Calculated properties

formula & system & method & net Bader charge on the adsorbate [e] & work function change on adsorption [eV] & highest harmonic wavenumber of the adsorbate [cm-1] \\
\hline
adsorbed CH3CH2OH on Ru(0001) with preadsorbed F at 11.8 atoms/nm² & 1.02 nm² cell & rev-vdW-DF2 & 0.25 & -0.83 & 3062 \\